DFT results

With DFT (r2SCAN), we obtain for LiN$_3$V$_2$(001) surface in Cmcm, #63 an adsorption energy of H by r2SCAN of 0.08 eV, an adsorption energy of S by r2SCAN of 0.22 eV and an adsorption energy of H less that of S by r2SCAN of -0.14 eV.
With DFT (r2SCAN), we obtain for Ge$_2$Pd$_2$Sm(103) surface in I4/mmm, #139 an adsorption energy of H by r2SCAN of -0.06 eV, an adsorption energy of CO by r2SCAN of -0.736 eV and an adsorption energy of H less that of CO by r2SCAN of 0.68 eV.
With DFT (r2SCAN), we obtain for PTe$_5$Zr$_4$(100) surface in C2/m, #12 an adsorption energy of H by r2SCAN of 0.66 eV.
With DFT (r2SCAN), we obtain for Ir$_2$La$_5$O$_{12}$(11-2) surface in C2/m, #12 an adsorption energy of H by r2SCAN of -1.01 eV.
Calculations on the (101) surface of Zr2Cu2In in P42/mnm with DFT (r2SCAN) yield an adsorption energy of H by r2SCAN of -0.931 eV.
With DFT (r2SCAN), we obtain for CoNbRu(11-20) surface in P6$_3$/mmc, #194 an adsorption energy of H by r2SCAN of -0.88 eV.
Calculations on hexagonal GaMnNi(10-12) surface with DFT (r2SCAN) yield an adsorption energy of H by r2SCAN of -0.636 eV, an adsorption energy of CO by r2SCAN of -1.72 eV and an adsorption energy of H less that of CO by r2SCAN of 1.09 eV.
With DFT (r2SCAN), we obtain for GeIn$_2$Te(110) surface in I-42d, #122 an adsorption energy of H by r2SCAN of 0.14 eV.
With DFT (r2SCAN), we obtain for Cu$_2$LiO$_2$(010) surface in Pnma, #62 (slab: large) an adsorption energy of H by r2SCAN of -1.24 eV.
With DFT (r2SCAN), we obtain for Hf$_3$Zn$_{11}$(010) surface in Cmmm, #65 (slab: large) an adsorption energy of H by r2SCAN of 0.00 eV, an adsorption energy of N by r2SCAN of -1.02 eV and an adsorption energy of H less that of N by r2SCAN of 1.02 eV.
Calculations on the (112) surface of ScCo2Ni2InSn2 in P-4m2 (slab: large) with DFT (r2SCAN) yield an adsorption energy of H by r2SCAN of -0.64 eV, an adsorption energy of S by r2SCAN of -2.17 eV and an adsorption energy of H less that of S by r2SCAN of 1.52 eV.
Calculations on Al$_3$Cu$_2$Tb(0001) surface in P6/mmm, #191 (slab: large) with DFT (r2SCAN) yield an adsorption energy of H by r2SCAN of -0.727 eV.
With DFT (r2SCAN), we obtain for the (001) surface of FePd2Au in P4/mmm an adsorption energy of H by r2SCAN of -0.22 eV, an adsorption energy of CO by r2SCAN of -1.302 eV and an adsorption energy of H less that of CO by r2SCAN of 1.09 eV.
Calculations on Ga$_3$Nb$_2$Zr$_3$(10-10) surface in P6$_3$/mcm, #193 with DFT (r2SCAN) yield an adsorption energy of H by r2SCAN of -1.34 eV, an adsorption energy of OH by r2SCAN of -2.689 eV and an adsorption energy of H less that of OH by r2SCAN of 1.35 eV.
With DFT (r2SCAN), we obtain for the (001) surface of Fe2CoAl4 in C2/m an adsorption energy of H by r2SCAN of -0.77 eV, an adsorption energy of NH2 by r2SCAN of -1.26 eV and an adsorption energy of H less that of NH2 by r2SCAN of 0.50 eV.
Calculations on AsNiRh(111) surface in P4/nmm, #129 with DFT (r2SCAN) yield an adsorption energy of H by r2SCAN of -0.81 eV, an adsorption energy of CO by r2SCAN of -2.081 eV and an adsorption energy of H less that of CO by r2SCAN of 1.27 eV.
With DFT (r2SCAN), we obtain for ZrGa2-type Al$_2$Ti(131) surface an adsorption energy of H by r2SCAN of -0.85 eV.
Calculations on Mg$_3$Rh$_2$Y$_4$ in P2/m, #10 with DFT (r2SCAN) yield an adsorption energy of H by r2SCAN of -0.94 eV, an adsorption energy of CH3 by r2SCAN of -0.15 eV and an adsorption energy of H less that of CH3 by r2SCAN of -0.79 eV.
Calculations on N$_3$ScTi$_2$(010) surface in Immm, #71 with DFT (r2SCAN) yield an adsorption energy of H by r2SCAN of 0.22 eV.
Calculations on the (001) surface of NbAu in Cmme with DFT (r2SCAN) yield an adsorption energy of H by r2SCAN of 0.044 eV.
With DFT (r2SCAN), we obtain for NTi$_3$Zn(100) surface in Pm-3m, #221 (slab: large) an adsorption energy of H by r2SCAN of -0.925 eV.
Calculations on Co$_3$Mn(100) surface in Pmmn, #59 with DFT (r2SCAN) yield an adsorption energy of H by r2SCAN of -0.66 eV, an adsorption energy of S by r2SCAN of -2.33 eV and an adsorption energy of H less that of S by r2SCAN of 1.67 eV.
Calculations on cubic perovskite BaNbO$_3$(210) surface (slab: large) with DFT (r2SCAN) yield an adsorption energy of H by r2SCAN of -1.08 eV.
Calculations on diniobium carbide(0001) surface in P-3m1, #164 (slab: large) with DFT (r2SCAN) yield an adsorption energy of H by r2SCAN of -1.35 eV, an adsorption energy of Cl by r2SCAN of -2.88 eV and an adsorption energy of H less that of Cl by r2SCAN of 1.53 eV.
Calculations on Ge$_4$Ni$_3$(310) surface in C2/m, #12 (slab: large) with DFT (r2SCAN) yield an adsorption energy of H by r2SCAN of -0.13 eV, an adsorption energy of O by r2SCAN of 0.19 eV and an adsorption energy of H less that of O by r2SCAN of -0.32 eV.
Calculations on ScTi5N4 in C2/m with DFT (r2SCAN) yield an adsorption energy of H by r2SCAN of -1.001 eV.
Calculations on the (100) surface of Y4Ir2Pb5 in P2/m with DFT (r2SCAN) yield an adsorption energy of H by r2SCAN of -0.206 eV, an adsorption energy of CO by r2SCAN of -0.85 eV and an adsorption energy of H less that of CO by r2SCAN of 0.64 eV.
With DFT (r2SCAN), we obtain for Pd$_9$SbTl$_2$(116) surface in I4mm, #107 an adsorption energy of H by r2SCAN of -0.60 eV, an adsorption energy of S by r2SCAN of -1.212 eV and an adsorption energy of H less that of S by r2SCAN of 0.61 eV.
With DFT (r2SCAN), we obtain for Mg$_3$P$_6$Pd$_{20}$(111) surface in Fm-3m, #225 an adsorption energy of H by r2SCAN of -0.47 eV, an adsorption energy of S by r2SCAN of -1.691 eV and an adsorption energy of H less that of S by r2SCAN of 1.22 eV.
Calculations on BiCo$_2$O$_6$(0001) surface in P-31m, #162 (slab: large) with DFT (r2SCAN) yield an adsorption energy of H by r2SCAN of -2.13 eV, an adsorption energy of CH3 by r2SCAN of -0.86 eV and an adsorption energy of H less that of CH3 by r2SCAN of -1.27 eV.
Calculations on the (001) surface of MgTi in Cmme with DFT (r2SCAN) yield an adsorption energy of H by r2SCAN of -0.18 eV.
Calculations on NZr$_3$(11-23) surface in R-3c, #167 with DFT (r2SCAN) yield an adsorption energy of H by r2SCAN of -1.52 eV, an adsorption energy of OH by r2SCAN of -3.226 eV and an adsorption energy of H less that of OH by r2SCAN of 1.70 eV.